Relaxed structures from a DFT study of the etch step HF(g) → F (on 1 Zr) + H (on 1 O) (HF splitting its H-F bond, starting over Zr and O) on hydroxylated monoclinic ZrO2(-111), with 2.3 terminal OH, 2.3 bridging OH and 2.3 H2O per nm²

They can include metastable forms, forms that only their symmetry keeps from distorting, and reference structures, such as a clean host or a free molecule. Many lattices were held, and may come from another functional. Learned potentials proposed many of the starting structures, and made any amorphous part.

A slab (1 F, 25 H, 84 O and 36 Zr atoms), relaxed in r2SCAN+rVV10 with the first 54 atoms held:
146
Lattice="11.9703 0 0 -4.9808 11.1149 0 0 0 27.5" pbc="T T F"
H 5.86 0.413 6.001
H 0.212 4.119 6
H 6.529 7.819 6
H 2.756 1.686 6.136
H 9.077 5.382 6.142
H 3.428 9.094 6.138
O 3.111 2.58 6.241
H 2.304 3.185 6.204
O -2.541 6.278 6.242
H 8.622 6.88 6.203
O 3.781 9.988 6.242
H 2.974 10.592 6.203
O 6.649 0.411 6.551
O 0.999 4.117 6.552
O 7.317 7.815 6.551
H 7.423 2.475 6.791
H 1.771 6.178 6.792
H -3.879 9.885 6.791
O 7.936 3.178 7.227
O 2.284 6.882 7.227
O -3.366 10.587 7.227
O 10.723 0.509 7.805
O 5.073 4.215 7.805
O -0.578 7.92 7.805
O 4.259 0.51 7.94
O -1.391 4.214 7.941
O 4.928 7.92 7.941
Zr 9.599 2.321 8.351
Zr 3.822 2.596 8.441
Zr 3.948 6.026 8.35
Zr -1.828 6.301 8.441
Zr -1.702 9.731 8.35
Zr 4.492 10.006 8.441
O 8.315 0.715 8.514
O 2.665 4.42 8.515
O -2.986 8.125 8.513
Zr 6.312 0.16 8.611
O 1.773 2 8.565
Zr 0.662 3.865 8.612
O 8.094 5.705 8.568
Zr 6.982 7.569 8.611
O 2.442 9.41 8.565
Zr 0.514 0.441 8.912
Zr 6.833 4.146 8.912
Zr 1.183 7.851 8.911
O 5.869 2.146 9.228
O 0.219 5.851 9.228
O 6.539 9.556 9.228
O -0.573 2.288 9.497
O 5.747 5.994 9.497
O 0.096 9.698 9.497
O 8.567 3.174 9.825
O 2.917 6.88 9.825
O -2.733 10.584 9.825
O 3.774 2.906 10.492
O -1.872 6.621 10.491
O 4.446 10.304 10.485
O 6.68 0.194 10.869
O 1.031 3.911 10.878
O 7.337 7.61 10.889
O 0.224 0.341 11.046
O 6.538 4.048 11.053
O 0.891 7.74 11.052
Zr 5.527 2.038 11.379
Zr -0.137 5.751 11.396
Zr 6.191 9.453 11.397
O 4.249 0.454 11.623
O -1.408 4.16 11.601
Zr -0.258 2.353 11.655
Zr 6.056 6.064 11.719
O 4.916 7.863 11.671
Zr 0.416 9.75 11.655
Zr 8.585 3.574 11.836
Zr -2.708 10.969 11.838
O 9.747 1.742 11.866
O 4.082 5.436 11.865
Zr 2.944 7.253 11.861
O -1.553 9.141 11.866
Zr 8.475 0.153 12.058
Zr 2.814 3.855 12.079
Zr -2.835 7.56 12.077
O 1.793 1.869 12.44
O 8.101 5.582 12.439
O 2.474 9.257 12.444
O 7.311 2.01 12.592
O 1.656 5.707 12.625
O -3.986 9.413 12.602
O 4.563 2.965 12.971
O -1.118 6.63 12.995
O 5.23 10.39 12.969
O -0.202 2.819 13.678
O 0.445 10.158 13.668
O 6.05 6.39 13.769
O 8.932 3.633 13.977
O -2.366 11.031 13.988
O 3.311 7.296 14.099
O 8.123 0.082 14.189
O -3.18 7.484 14.24
O 2.505 3.774 14.256
Zr 1.514 1.767 14.565
Zr 7.813 5.469 14.573
Zr 2.182 9.178 14.57
O 0.231 0.237 14.749
O 0.871 7.628 14.736
Zr 7.695 2.031 14.838
O 5.685 1.429 14.947
O 6.586 3.848 14.921
Zr 1.987 5.771 14.871
Zr -3.611 9.475 14.859
Zr 4.565 3.181 14.993
Zr -1.14 7.034 15.032
Zr 5.189 10.785 15.004
O 0.065 5.199 15.13
O 6.369 8.946 15.069
Zr -1.276 3.609 15.158
Zr -0.599 10.957 15.16
Zr 5.082 7.425 15.358
O 9.724 1.735 15.522
O -1.562 9.086 15.522
O 4.109 5.241 15.644
O 3.935 9.244 15.638
O 3.273 1.657 15.695
O -2.376 5.399 15.68
O 6.828 6.375 16.238
O 0.361 2.628 16.282
O 1.07 10.098 16.265
H 4.107 5.367 16.606
H 1.597 10.803 16.692
O 7.343 1.622 16.889
H 0.885 3.192 16.865
O 1.9 6.098 16.923
O -3.811 9.698 16.915
H 7.254 6.783 16.999
H 11.223 0.792 17.179
O 5.291 3.212 17.24
H 0.524 6.736 17.212
O -0.393 7.196 17.186
H 6.794 10.445 17.25
O 5.94 10.984 17.168
H 6.05 2.542 17.261
F 4.483 7.161 17.268
H -0.19 8.14 17.273
H 5.754 4.056 17.351
H 2.627 6.543 17.388
H 8.125 1.6 17.452
H -3.047 9.606 17.49

A slab (1 F, 25 H, 84 O and 36 Zr atoms), relaxed in r2SCAN+rVV10 with the first 54 atoms held:
146
Lattice="11.9703 0 0 -4.9808 11.1149 0 0 0 27.5" pbc="T T F"
H 5.86 0.413 6.001
H 0.212 4.119 6
H 6.529 7.819 6
H 2.756 1.686 6.136
H 9.077 5.382 6.142
H 3.428 9.094 6.138
O 3.111 2.58 6.241
H 2.304 3.185 6.204
O -2.541 6.278 6.242
H 8.622 6.88 6.203
O 3.781 9.988 6.242
H 2.974 10.592 6.203
O 6.649 0.411 6.551
O 0.999 4.117 6.552
O 7.317 7.815 6.551
H 7.423 2.475 6.791
H 1.771 6.178 6.792
H -3.879 9.885 6.791
O 7.936 3.178 7.227
O 2.284 6.882 7.227
O -3.366 10.587 7.227
O 10.723 0.509 7.805
O 5.073 4.215 7.805
O -0.578 7.92 7.805
O 4.259 0.51 7.94
O -1.391 4.214 7.941
O 4.928 7.92 7.941
Zr 9.599 2.321 8.351
Zr 3.822 2.596 8.441
Zr 3.948 6.026 8.35
Zr -1.828 6.301 8.441
Zr -1.702 9.731 8.35
Zr 4.492 10.006 8.441
O 8.315 0.715 8.514
O 2.665 4.42 8.515
O -2.986 8.125 8.513
Zr 6.312 0.16 8.611
O 1.773 2 8.565
Zr 0.662 3.865 8.612
O 8.094 5.705 8.568
Zr 6.982 7.569 8.611
O 2.442 9.41 8.565
Zr 0.514 0.441 8.912
Zr 6.833 4.146 8.912
Zr 1.183 7.851 8.911
O 5.869 2.146 9.228
O 0.219 5.851 9.228
O 6.539 9.556 9.228
O -0.573 2.288 9.497
O 5.747 5.994 9.497
O 0.096 9.698 9.497
O 8.567 3.174 9.825
O 2.917 6.88 9.825
O -2.733 10.584 9.825
O 3.774 2.908 10.491
O -1.865 6.615 10.493
O 4.436 10.29 10.489
O 6.67 0.199 10.869
O 1.033 3.919 10.887
O 7.343 7.607 10.882
O 0.22 0.331 11.046
O 0.89 7.743 11.046
O 6.538 4.04 11.052
Zr 5.518 2.043 11.392
Zr -0.13 5.755 11.403
Zr 6.188 9.451 11.399
O 4.24 0.455 11.641
O -1.398 4.158 11.62
Zr 0.405 9.755 11.647
Zr -0.253 2.351 11.653
Zr 6.07 6.051 11.696
O 4.924 7.863 11.677
O 9.747 1.731 11.843
Zr 8.595 3.556 11.837
Zr -2.718 10.96 11.844
O 4.089 5.453 11.87
Zr 2.951 7.273 11.853
O -1.565 9.138 11.857
Zr 8.47 0.15 12.061
Zr 2.823 3.862 12.084
Zr -2.834 7.55 12.08
O 1.788 1.856 12.43
O 8.132 5.562 12.418
O 2.438 9.272 12.439
O 7.313 1.996 12.598
O 1.685 5.736 12.628
O -4.003 9.399 12.617
O 4.554 2.983 12.973
O -1.106 6.646 12.999
O 5.233 10.403 12.976
O -0.23 2.755 13.683
O 6.11 6.355 13.732
O 0.409 10.136 13.681
O 8.945 3.607 13.986
O -2.411 11.017 13.999
O 3.324 7.443 14.126
O 8.13 0.045 14.198
O 2.433 3.732 14.235
O -3.193 7.455 14.24
Zr 1.513 1.761 14.562
Zr 7.854 5.426 14.563
Zr 2.094 9.203 14.565
O 0.221 0.201 14.833
O 0.876 7.628 14.765
O 5.664 1.435 14.941
Zr 7.668 2.02 14.852
O 6.59 3.845 14.906
Zr 2.062 5.76 14.871
Zr -3.664 9.423 14.868
Zr 4.523 3.278 15.013
Zr -1.128 7.023 15.042
Zr 5.213 10.804 15.009
O 0.085 5.185 15.1
O 6.245 8.9 15.057
Zr -1.248 3.606 15.17
Zr -0.639 11 15.167
Zr 5.091 7.205 15.313
O 4.101 5.283 15.408
O 9.724 1.707 15.541
O -1.607 9.088 15.527
O 3.248 1.675 15.698
O -2.351 5.389 15.684
O 3.767 9.42 15.929
O 6.848 6.3 16.248
O 0.373 2.633 16.288
O 0.994 10.117 16.286
H 1.531 10.821 16.702
H 0.913 3.228 16.826
H 3.898 9.003 16.8
O 7.316 1.67 16.904
O 1.902 6.008 16.915
H 7.283 6.869 16.896
O -3.933 9.403 16.935
O 5.219 3.26 17.222
H 0.546 6.713 17.228
O -0.36 7.188 17.192
F 4.496 7.367 17.248
O 5.911 10.851 17.215
H 11.223 0.644 17.299
H 6.026 2.658 17.261
H -0.145 8.13 17.275
H 6.737 10.265 17.272
H 5.553 4.154 17.386
H 2.716 6.22 17.393
H 8.105 1.659 17.455
H -3.141 9.39 17.48
